Calculated properties

HSE06 on r²SCAN geometries run on amorphous Ga-Zn oxide (Ga:Zn = 1:2), O atom (bonded to 1 Ga and 2 Zn; 3.54 Å from the defect) at interstitial H (charge -1; as a hydroxyl; nearest metals Zn at 2.5 Å, Ga at 2.5 Å, Zn at 2.6 Å, Ga at 2.7 Å and Zn at 2.8 Å) (remark: such values missed their lab check; a learned potential made the glass; it may ionize in a larger cell; metals trap two of the electrons, and in HSE06 such forms are almost never as stable as charge +1; the sign means little, as η is near 1) finished: quadrupole coupling C_Q of ¹⁷O = 4.49 MHz
r²SCAN with semicore states run on amorphous multicomponent oxide with In, Ga and Zn cations in a mole ratio of 2:3:1, O atom (bonded to 2 Ga and 1 Zn at 1.79 to 1.95 Å), quenched sample no. 8, free of defects (remark: such values missed their lab check; a learned potential made the glass) finished: quadrupole coupling C_Q of ¹⁷O = 4.93 MHz
LAK on r²SCAN geometries run on amorphous In-Ga-Zn oxide (In:Ga:Zn = 5:1:3), O atom (bonded to 3 In; 3.19 Å from the defect) at an O vacancy (charge 0; the missing O was bonded to 4 In; nearest metals In at 1.8 Å, In at 1.9 Å, In at 1.9 Å, In at 3.6 Å and In at 3.7 Å) (remark: such values missed their lab check; a learned potential made the glass) finished: quadrupole coupling C_Q of ¹⁷O = 4.73 MHz
LAK on r²SCAN geometries run on amorphous multicomponent oxide with In, Ga and Zn cations in a mole ratio of 1:4:1, O atom (bonded to 3 Ga; 3.63 Å from the defect) at an O vacancy holding one H (charge -1; as H on metal; the missing O was bonded to 2 Ga and 1 Zn; nearest metals Zn at 1.6 Å, Ga at 1.7 Å, Ga at 1.9 Å, Ga at 3.2 Å and Ga at 3.2 Å) (remark: such values missed their lab check; a learned potential made the glass; metals trap two of the electrons, and in HSE06 such forms are almost never as stable as charge +1) finished: quadrupole coupling C_Q of ¹⁷O = 4.84 MHz
LAK on r²SCAN geometries run on amorphous Ga-Zn mixed oxide with a molar Ga-to-Zn ratio of 1:1, O atom (of a hydroxyl; neighbours Zn at 1.91 Å (which has 4 O), Zn at 1.99 Å (3 O); H at 0.969 Å; 0.97 Å from the defect) at interstitial H (charge -1; as a hydroxyl; nearest metals Zn at 2.5 Å, Zn at 2.6 Å, Zn at 3.0 Å, Ga at 3.0 Å and Zn at 3.2 Å) (remark: such values missed their lab check; a learned potential made the glass; metals trap two of the electrons) finished: quadrupole coupling C_Q of ¹⁷O = -7.40 MHz, field-gradient asymmetry η = 0.55
LAK on r²SCAN geometries run on InGaZnO₄ (amorphous, low density, 5.53 g/cm³), O atom (bonded to 1 In, 1 Ga and 1 Zn; 1.64 Å from the defect) at interstitial H (charge +1; as a hydroxyl; nearest metals Ga at 2.3 Å, Zn at 2.3 Å, Zn at 2.7 Å, Ga at 2.8 Å and In at 3.0 Å) (remark: such values missed their lab check; a learned potential made the glass) finished: quadrupole coupling C_Q of ¹⁷O = 3.55 MHz
r²SCAN with semicore states run on amorphous In-Ga oxide (In:Ga = 1:2), O atom (bonded to 3 Ga at 1.87 to 1.92 Å), defect-free, quenched sample 4 (remark: such values missed their lab check; a learned potential made the glass) finished: quadrupole coupling C_Q of ¹⁷O = 5.43 MHz
HSE06 on r²SCAN geometries run on amorphous In-Ga mixed oxide with a molar In-to-Ga ratio of 2:1, O atom (bonded to 2 In and 1 Ga; 3.91 Å from the defect) at an O vacancy holding two H (charge +2; as one H on metal and a hydroxyl; the missing O was bonded to 1 In and 2 Ga; nearest metals Ga at 2.0 Å, Ga at 2.1 Å, In at 2.4 Å, In at 3.0 Å and Ga at 3.7 Å) (remark: such values missed their lab check; a learned potential made the glass) finished: quadrupole coupling C_Q of ¹⁷O = 5.95 MHz
HSE06 on r²SCAN geometries run on amorphous Ga-Zn oxide (Ga:Zn = 5:1), O atom (bonded to 3 Ga; 3.59 Å from the defect) at interstitial H (charge -1; as a hydroxyl; nearest metals Ga at 2.4 Å, Ga at 2.5 Å, Zn at 2.8 Å, Ga at 2.9 Å and Ga at 3.0 Å) (remark: such values missed their lab check; a learned potential made the glass; metals trap two of the electrons; includes a lasting rearrangement of the glass) finished: quadrupole coupling C_Q of ¹⁷O = 5.84 MHz
LAK on r²SCAN geometries run on amorphous In-Zn mixed oxide with a molar In-to-Zn ratio of 1:2, O atom (bonded to 1 In and 3 Zn; 3.38 Å from the defect) at an O vacancy holding one H (charge +1; as H on metal; the missing O was bonded to 4 Zn; nearest metals Zn at 1.9 Å, Zn at 1.9 Å, Zn at 2.4 Å, Zn at 3.1 Å and Zn at 3.2 Å) (remark: such values missed their lab check; a learned potential made the glass) finished: quadrupole coupling C_Q of ¹⁷O = -3.27 MHz
LAK on r²SCAN geometries run on amorphous In-Ga mixed oxide with a molar In-to-Ga ratio of 1:5, O atom (bonded to 3 Ga; 2.55 Å from the defect) at an O vacancy with one H 2.8 Å away (charge -1; as H on metal; the missing O was bonded to 3 Ga; the metals nearest to the vacant site are Ga at 1.5 Å, Ga at 1.7 Å, Ga at 2.2 Å, Ga at 3.2 Å and Ga at 3.3 Å) (remark: such values missed their lab check; a learned potential made the glass; metals trap two of the electrons, and in HSE06 such forms are almost never as stable as charge +1) finished: quadrupole coupling C_Q of ¹⁷O = 4.71 MHz
LAK on r²SCAN geometries run on amorphous Ga-Zn mixed oxide with a molar Ga-to-Zn ratio of 2:1, O atom (bonded to 3 Ga at 1.89 to 2.08 Å), quenched sample no. 7, free of defects (remark: such values missed their lab check; a learned potential made the glass) finished: quadrupole coupling C_Q of ¹⁷O = 4.91 MHz
LAK on r²SCAN geometries run on amorphous In-Zn oxide (In:Zn = 1:5), O atom (bonded to 2 In and 2 Zn; 2.84 Å from the defect) at interstitial H (charge -1; as H on metal; nearest metals Zn at 1.7 Å, Zn at 1.7 Å, Zn at 2.6 Å, In at 2.6 Å and In at 3.3 Å) (remark: such values missed their lab check; a learned potential made the glass; usually not the lowest form at this charge) finished: quadrupole coupling C_Q of ¹⁷O = -2.21 MHz
r²SCAN with semicore states run on amorphous multicomponent oxide with In, Ga and Zn cations in a mole ratio of 3:2:1, O atom (bonded to 1 In, 1 Ga and 1 Zn at 1.82 to 2.07 Å), quenched sample no. 7, free of defects (remark: such values missed their lab check; a learned potential made the glass) finished: quadrupole coupling C_Q of ¹⁷O = 6.10 MHz
DFT-r2SCAN run on amorphous In-Zn mixed oxide with a molar In-to-Zn ratio of 2:1, O atom (bonded to 1 In and 2 Zn; 3.02 Å from the defect) at interstitial H (charge -1; as H on metal; nearest metals In at 1.8 Å, In at 2.1 Å, In at 2.4 Å, Zn at 3.0 Å and Zn at 3.1 Å) (remark: such values missed their lab check; a learned potential made the glass; usually not the lowest form at this charge) finished: quadrupole coupling C_Q of ¹⁷O = 5.45 MHz, field-gradient asymmetry η = 0.31
LAK on r²SCAN geometries run on amorphous Ga-Zn mixed oxide with a molar Ga-to-Zn ratio of 1:5, O atom (bonded to 1 Ga and 3 Zn at 1.86 to 2.11 Å), quenched sample no. 3, free of defects (remark: such values missed their lab check; a learned potential made the glass) finished: quadrupole coupling C_Q of ¹⁷O = -2.11 MHz
DFT-r2SCAN run on am-Ga₂O₃, O atom (bonded to 3 Ga; 3.03 Å from the defect) at an O vacancy holding two H (charge +2; as one H on metal and a hydroxyl; the missing O was bonded to 3 Ga; nearest metals Ga at 1.8 Å, Ga at 1.8 Å, Ga at 2.3 Å, Ga at 2.9 Å and Ga at 3.3 Å) (remark: such values missed their lab check; a learned potential made the glass) finished: quadrupole coupling C_Q of ¹⁷O = 5.51 MHz, field-gradient asymmetry η = 0.38
DFT-r2SCAN run on am-In₂O₃, O atom (bonded to 4 In; 3.63 Å from the defect) at an O vacancy holding two H (charge +2; as one H on metal and a hydroxyl; the missing O was bonded to 4 In; nearest metals In at 2.1 Å, In at 2.1 Å, In at 2.4 Å, In at 2.6 Å and In at 3.5 Å) (remark: such values missed their lab check; a learned potential made the glass) finished: quadrupole coupling C_Q of ¹⁷O = 4.36 MHz, field-gradient asymmetry η = 0.35
HSE06 on r²SCAN geometries run on amorphous multicomponent oxide with In, Ga and Zn cations in a mole ratio of 2:1:3, O atom (neighbours Zn at 1.94 Å (which has 5 O), In at 1.98 Å (6 O), In at 2.03 Å (6 O); 2.8 Å from the defect) at interstitial H (charge -1; as H on metal; nearest metals Ga at 1.6 Å, Zn at 1.9 Å, Zn at 3.1 Å, In at 3.2 Å and In at 3.3 Å) (remark: such values missed their lab check; a learned potential made the glass; usually not the lowest form at this charge; includes a lasting rearrangement of the glass) finished: quadrupole coupling C_Q of ¹⁷O = 4.64 MHz, field-gradient asymmetry η = 0.42
LAK on r²SCAN geometries run on amorphous In-Ga mixed oxide with a molar In-to-Ga ratio of 1:1, O atom (neighbours Ga at 1.85 Å (which has 5 O), In at 2.19 Å (3 O), In at 2.27 Å (5 O), In at 2.33 Å (6 O); 2.75 Å from the defect) at an O vacancy holding one H (charge +1; as H on metal; the missing O was bonded to 3 In and 1 Ga; nearest metals In at 2.5 Å, In at 2.5 Å, In at 2.7 Å, Ga at 2.7 Å and In at 3.0 Å) (remark: such values missed their lab check; a learned potential made the glass; includes a lasting rearrangement of the glass) finished: quadrupole coupling C_Q of ¹⁷O = 2.19 MHz, field-gradient asymmetry η = 0.82